Within derived from strained cells' stresses (r2SCAN+rVV10), rhombohedral LiScTe2 (R-3m, #166) (temperature: 600, bands: hse06, carriers: electrons, doping: 19) is found to have a speed of longitudinal sound of 3.9 km/s.

Within derived from strained cells' stresses (r2SCAN+rVV10), BaMg2Sb2 (P-3m1) (temperature: 600, carriers: holes, doping: 19) is found to have a speed of longitudinal sound of 4.2 km/s.